DFT results

* Ca2Rh2Tl3 (C2/m): r2SCAN D(EF) with spin-orbit interaction 0.36 per eV per atom
* Cu6InGa (Pmm2): r2SCAN minimum Cu–Cu interatomic distance 2.53 Å, shortest Cu–Ga bond length 2.59 Å, shortest Cu–In bond length 2.67 Å